DFT results

According to vdW-DF2, a film, in (100) orientation, of Al2Ba3GeSi (about 11 Å thick (on the ordered crystal's own axes), with Cd for the outermost Al) has a work function of 2.46 eV.

According to r²SCAN, orthorhombic Al3Ni(001) surface [Pnma] (12.0 Å film) has a work function of 4.24 eV.

At the r²SCAN level, a (110) film of HfAgCuIn (about 14 Å thick, with Pd for the outermost Ag) shows a work function of 4.43 eV.

According to r²SCAN, a film, in (110) orientation, of Co2Ir3W (about 8 Å thick (on the ordered crystal's own axes), with Ni for the outermost Co) (remark: doubtful) has a work function of 4.86 eV.